Calculated properties

crystal & case & theory & remark & result \\
\hline
the gas-phase reaction AlEt3 → AlEt2 + Et & - & ωB97M-V//PBE0-D3(BJ) & not checked against measurements & bond dissociation enthalpy, ΔH_298 328.9 kJ mol⁻¹; Gibbs free energy change of the reaction at 298 K and 1 bar 273 kJ mol⁻¹; Gibbs free energy change of the reaction at 500 K and 1 bar 234 kJ mol⁻¹; Gibbs free energy change of the reaction at 700 K and 1 bar 194 kJ mol⁻¹ \\
the gas-phase reaction NbF5(py) → NbF5 + pyridine & py: pyridine & PBE0-D3(BJ) & not checked against measurements & bond dissociation enthalpy, ΔH_298 119.6 kJ mol⁻¹; reaction entropy at 298 K and 1 bar 164 J/(mol K) \\
gas-phase reaction Ni(thd)2 → Ni(thd) + thd & thd: 2,2,6,6-tetramethyl-3,5-heptanedionato & ωB97M-V//PBE0-D3(BJ) & not checked against measurements; spin-contaminated; a ground state's spin is unsure & bond dissociation enthalpy, ΔH_298 384.6 kJ mol⁻¹; Gibbs free energy change of the reaction at 298 K and 1 bar 310 kJ mol⁻¹; Gibbs free energy change of the reaction at 500 K and 1 bar 257 kJ mol⁻¹; Gibbs free energy change of the reaction at 700 K and 1 bar 204 kJ mol⁻¹ \\
gas-phase reaction TiF4(py) → TiF4 + pyridine & py: pyridine & ωB97M(2)//PBE0-D3(BJ) & not checked against measurements & bond dissociation enthalpy, ΔH_298 84.0 kJ mol⁻¹ \\
the gas-phase reaction CoCp(CO)2 → CoCp(CO) + CO & - & r2SCAN-D4//PBE0-D3(BJ) & this method missed its lab check & bond dissociation enthalpy, ΔH_298 191.5 kJ mol⁻¹ \\
gas-phase reaction SiMe3(NiPr2) → SiMe3 + NiPr2 & - & ωB97M-V//PBE0-D3(BJ) & not checked against measurements & bond dissociation enthalpy, ΔH_298 392.1 kJ mol⁻¹; Gibbs free energy change of the reaction at 298 K and 1 bar 333 kJ mol⁻¹; Gibbs free energy change of the reaction at 500 K and 1 bar 292 kJ mol⁻¹; Gibbs free energy change of the reaction at 700 K and 1 bar 252 kJ mol⁻¹ \\
gas-phase reaction TiFCl3 → TiCl3 + F & - & ωB97M(2)//PBE0-D3(BJ) & - & bond dissociation enthalpy, ΔH_298 530.8 kJ mol⁻¹ \\
the gas-phase reaction GeCl3(Me-amd) → GeCl2(Me-amd) + Cl & Me-amd: N,N'-dimethylacetamidinato & CCSD(T)//PBE0-D3(BJ) & - & bond dissociation enthalpy, ΔH_298 368.2 kJ mol⁻¹ \\
gas-phase reaction Si(OMe)3(Me-amd) → Si(OMe)3 + Me-amd & Me-amd: N,N'-dimethylacetamidinato & CCSD(T)//PBE0-D3(BJ) & not checked against measurements; the program warned about an electronic state & bond dissociation enthalpy, ΔH_298 452.2 kJ mol⁻¹ \\
the gas-phase reaction RhCp(CO)(py) → RhCp(CO) + pyridine & py: pyridine & ωB97M-V//PBE0-D3(BJ) & not checked against measurements; a ground state's spin is unsure & bond dissociation enthalpy, ΔH_298 141.2 kJ mol⁻¹; Gibbs free energy change of the reaction at 298 K and 1 bar 91 kJ mol⁻¹; Gibbs free energy change of the reaction at 500 K and 1 bar 54 kJ mol⁻¹; Gibbs free energy change of the reaction at 700 K and 1 bar 18 kJ mol⁻¹ \\
gas-phase reaction TaF5(OH2) → TaF5 + H2O & - & r2SCAN-D4//PBE0-D3(BJ) & not checked against measurements & bond dissociation enthalpy, ΔH_298 86.6 kJ mol⁻¹ \\
gas-phase reaction VCl3(OEt) → VCl3 + OEt & - & ωB97M(2)//PBE0-D3(BJ) & not checked against measurements & bond dissociation enthalpy, ΔH_298 346.5 kJ mol⁻¹ \\
the gas-phase reaction Fe(dmamp)3 → Fe(dmamp)2 + dmamp & dmamp: 1-dimethylamino-2-methyl-2-propoxo & r2SCAN-D4//PBE0-D3(BJ) & not checked against measurements; a ground state's spin is unsure & bond dissociation enthalpy, ΔH_298 261.4 kJ mol⁻¹ \\
gas-phase reaction ZnCl2(OMe2) → ZnCl2 + Me2O & - & PBE0-D3(BJ) & not checked against measurements & bond dissociation enthalpy, ΔH_298 65.1 kJ mol⁻¹; reaction entropy at 298 K and 1 bar 131 J/(mol K) \\
the gas-phase reaction ZrCl3(OCH2CF3) → ZrCl3 + OCH2CF3 & - & PBE0-D3(BJ) & not checked against measurements & bond dissociation enthalpy, ΔH_298 466.7 kJ mol⁻¹; reaction entropy at 298 K and 1 bar 178 J/(mol K) \\
the gas-phase reaction TaCl5(NMe3) → TaCl5 + NMe3 & - & r2SCAN-D4//PBE0-D3(BJ) & not checked against measurements & bond dissociation enthalpy, ΔH_298 89.1 kJ mol⁻¹ \\
gas-phase reaction HfCp2I2 → HfCp2I + I & - & ωB97M(2)//PBE0-D3(BJ) & not checked against measurements & bond dissociation enthalpy, ΔH_298 311.6 kJ mol⁻¹ \\
gas-phase reaction GaCl3(NH2Me) → GaCl3 + MeNH2 & - & ωB97M(2)//PBE0-D3(BJ) & this method missed its lab check & bond dissociation enthalpy, ΔH_298 149.0 kJ mol⁻¹ \\
gas-phase reaction As(SiMe3)3 → As(SiMe3)2 + SiMe3 & - & CCSD(T)//PBE0-D3(BJ) & - & bond dissociation enthalpy, ΔH_298 308.6 kJ mol⁻¹ \\
the gas-phase reaction WCp(CO)2(NO) → WCp(CO)2 + NO & - & ωB97M-V//PBE0-D3(BJ) & not checked against measurements; unsure, as CCSD(T) disagrees; a ground state's spin is unsure & bond dissociation enthalpy, ΔH_298 352.4 kJ mol⁻¹; Gibbs free energy change of the reaction at 298 K and 1 bar 296 kJ mol⁻¹; Gibbs free energy change of the reaction at 500 K and 1 bar 256 kJ mol⁻¹; Gibbs free energy change of the reaction at 700 K and 1 bar 218 kJ mol⁻¹ \\
the gas-phase reaction Ir(EtCp)(CO)2 → Ir(CO)2 + EtCp & - & ωB97M-V//PBE0-D3(BJ) & not checked against measurements; spin-orbit coupling is treated only roughly & bond dissociation enthalpy, ΔH_298 381.2 kJ mol⁻¹; Gibbs free energy change of the reaction at 298 K and 1 bar 326 kJ mol⁻¹; Gibbs free energy change of the reaction at 500 K and 1 bar 287 kJ mol⁻¹; Gibbs free energy change of the reaction at 700 K and 1 bar 248 kJ mol⁻¹ \\
gas-phase reaction Si(NMe2)3(StBu) → Si(NMe2)3 + StBu & - & ωB97M-V//PBE0-D3(BJ) & not checked against measurements & bond dissociation enthalpy, ΔH_298 387.4 kJ mol⁻¹; Gibbs free energy change of the reaction at 298 K and 1 bar 322 kJ mol⁻¹; Gibbs free energy change of the reaction at 500 K and 1 bar 277 kJ mol⁻¹; Gibbs free energy change of the reaction at 700 K and 1 bar 233 kJ mol⁻¹ \\
gas-phase reaction TiCp(OtBu)3 → TiCp(OtBu)2 + OtBu & - & ωB97M(2)//PBE0-D3(BJ) & not checked against measurements & bond dissociation enthalpy, ΔH_298 365.2 kJ mol⁻¹ \\
the gas-phase reaction La(SiH3)Cl2 → LaCl2 + SiH3 & - & ωB97M-V//PBE0-D3(BJ) & not checked against measurements & bond dissociation enthalpy, ΔH_298 240.5 kJ mol⁻¹; Gibbs free energy change of the reaction at 298 K and 1 bar 200 kJ mol⁻¹; Gibbs free energy change of the reaction at 500 K and 1 bar 171 kJ mol⁻¹; Gibbs free energy change of the reaction at 700 K and 1 bar 142 kJ mol⁻¹ \\
gas-phase reaction As(OMe)3 → As(OMe)2 + OMe & - & ωB97M-V//PBE0-D3(BJ) & not checked against measurements & bond dissociation enthalpy, ΔH_298 318.4 kJ mol⁻¹; Gibbs free energy change of the reaction at 298 K and 1 bar 267 kJ mol⁻¹; Gibbs free energy change of the reaction at 500 K and 1 bar 231 kJ mol⁻¹; Gibbs free energy change of the reaction at 700 K and 1 bar 195 kJ mol⁻¹ \\
gas-phase reaction Se(tBu)2 → Se(tBu) + tBu & - & r2SCAN-D4//PBE0-D3(BJ) & - & bond dissociation enthalpy, ΔH_298 207.8 kJ mol⁻¹ \\
gas-phase reaction Al(vinyl)Cl2 → AlCl2 + vinyl & - & PBE0-D3(BJ) & not checked against measurements & bond dissociation enthalpy, ΔH_298 367.1 kJ mol⁻¹; reaction entropy at 298 K and 1 bar 170 J/(mol K) \\
gas-phase reaction W(iBu)F5 → WF5 + iBu & - & r2SCAN-D4//PBE0-D3(BJ) & - & bond dissociation enthalpy, ΔH_298 203.6 kJ mol⁻¹ \\
gas-phase reaction Ta(NEtMe)5 → Ta(NEtMe)4 + NEtMe & - & ωB97M(2)//PBE0-D3(BJ) & not checked against measurements & bond dissociation enthalpy, ΔH_298 295.8 kJ mol⁻¹ \\
gas-phase reaction BiCl2(NHtBu) → BiCl2 + NHtBu & - & ωB97M-V//PBE0-D3(BJ) & not checked against measurements & bond dissociation enthalpy, ΔH_298 214.6 kJ mol⁻¹; Gibbs free energy change of the reaction at 298 K and 1 bar 158 kJ mol⁻¹; Gibbs free energy change of the reaction at 500 K and 1 bar 118 kJ mol⁻¹; Gibbs free energy change of the reaction at 700 K and 1 bar 78 kJ mol⁻¹ \\
the gas-phase reaction TiCp2Cl2 → TiCpCl2 + Cp & - & ωB97M-V//PBE0-D3(BJ) & not checked against measurements; unsure, as CCSD(T) disagrees & bond dissociation enthalpy, ΔH_298 213.8 kJ mol⁻¹; Gibbs free energy change of the reaction at 298 K and 1 bar 145 kJ mol⁻¹; Gibbs free energy change of the reaction at 500 K and 1 bar 100 kJ mol⁻¹; Gibbs free energy change of the reaction at 700 K and 1 bar 55 kJ mol⁻¹ \\
the gas-phase reaction Pt(CO)4 → Pt(CO)3 + CO & - & r2SCAN-D4//PBE0-D3(BJ) & not checked against measurements & bond dissociation enthalpy, ΔH_298 71.3 kJ mol⁻¹ \\